## TiGeO4 [Cmmm], -0.5% biaxial strain in the (010) plane
DFT (PBE) results
E_strain: 0.962 meV atom⁻¹
mean in-plane stress σ_∥ (positive = tensile): -3.005 GPa